First-principles data

crystal & case & theory & remark & result \\
\hline
dissociation of adsorbed Mo(NH2)Cl into adsorbed Mo(NH2) and Cl on Mo/N-terminated β-Mo2N(001) & - & optB88-vdW//rev-vdW-DF2 & the same calculation in rev-vdW-DF2 missed its lab check; the program warned about an electronic state & reaction barrier measured from the adsorbed reactant 0.77 eV \\
the reaction Ti(NH)I2* → Ti(HI)NI* on N/Ti-terminated TiN(100) & - & r2SCAN+rVV10//rev-vdW-DF2 & the same calculation in rev-vdW-DF2 missed its lab check & reaction barrier measured from the adsorbed reactant 3.06 eV \\
C2H6(ads) → 2 CH3(ads) on RhAl(110) with Al/Rh termination & - & r2SCAN+rVV10//rev-vdW-DF2 & the same calculation in rev-vdW-DF2 missed its lab check & reaction barrier measured from the adsorbed reactant 2.46 eV; transition-state energy relative to the gas-phase reactant 2.15 eV \\
the reaction SiN(C(CH3)(NCH3))(CH3)* → Me-amd* + Si* on Cu(111) & Me-amd: N,N'-dimethylacetamidinate & rev-vdW-DF2 & this method missed its lab check & reaction barrier measured from the adsorbed reactant 0.60 eV \\
CHC* dissociation to C2* + H* on N/Ru(0001) with 5.9 N atoms/nm² & 1.02 nm² cell & optB88-vdW//rev-vdW-DF2 & the same calculation in rev-vdW-DF2 missed its lab check on clean surfaces' barriers; the layer rearranges into a higher form than its reference, and a lower one may exist & reaction barrier measured from the adsorbed reactant 1.81 eV; activation energy of the reverse reaction from the separately adsorbed products 1.09 eV; transition-state energy relative to that on the clean surface, both referenced to the gas phase 1.31 eV \\
the reaction CCHCH2CCCHCHC* → CCHCHCCCH2CC* + H* on Ir(211) & - & r2SCAN+rVV10//rev-vdW-DF2 & the same calculation in rev-vdW-DF2 missed its lab check & reaction barrier measured from the adsorbed reactant 1.16 eV \\
surface dissociation step Hf(NH2)Cl* + * → Hf(NH)Cl* + H* on Hf/N-terminated HfN(100) & - & optB88-vdW//rev-vdW-DF2 & the same calculation in rev-vdW-DF2 missed its lab check; the program warned about an electronic state; the barrier may be too low, as DFT didn't follow the whole path & reaction barrier measured from the adsorbed reactant 0.83 eV \\
reaction CH* → C* + H* on Ni-terminated δ-Ni2Si(100) (axes b < a < c) & - & r2SCAN+rVV10//rev-vdW-DF2 & the same calculation in rev-vdW-DF2 missed its lab check & reaction barrier measured from the adsorbed reactant 1.11 eV \\
the reaction (CH3)3CNH2* → CH3C(CH2)(CH3)NH2* + H* on Rh(111) precovered with 7.9 NH per nm² & 1.01 nm² cell & r2SCAN+rVV10//rev-vdW-DF2 & the same calculation in rev-vdW-DF2 missed its lab check on clean surfaces' barriers; the layer rearranges into a higher form than its reference, and a lower one may exist; the slab's lower magnetic state isn't used & reaction barrier measured from the adsorbed reactant 1.36 eV; transition-state energy relative to the gas-phase reactant 0.71 eV \\
the reaction CCN* → CN* + C* on Al-terminated Al3Ta(110) & - & rev-vdW-DF2 & this method missed its lab check; the saddle has no imaginary mode on a rigid slab; the barrier may be too low, as DFT didn't follow the whole path & reaction barrier measured from the adsorbed reactant 2.04 eV \\
CH3C(O)CHC(CH2)O* dissociation to CH2C(O)CHC(CH2)O* + H* on Si-terminated PtSi(011) (cell axes ordered b < a < c) & - & r2SCAN+rVV10//rev-vdW-DF2 & the same calculation in rev-vdW-DF2 missed its lab check; the barrier may be too low, as DFT didn't follow the whole path & reaction barrier measured from the adsorbed reactant 0.66 eV \\
elementary step cyclo[CH2CH2CH2CH2CH2CH2CHCH]* → cyclo[CH2CH2CH2CHCH2CH2CHCH]* + H* over Si-terminated IrSi(011) (lattice parameters b < a < c) & - & r2SCAN+rVV10//rev-vdW-DF2 & the same calculation in rev-vdW-DF2 missed its lab check & reaction barrier measured from the adsorbed reactant 1.79 eV; transition-state energy relative to the gas-phase reactant 0.08 eV \\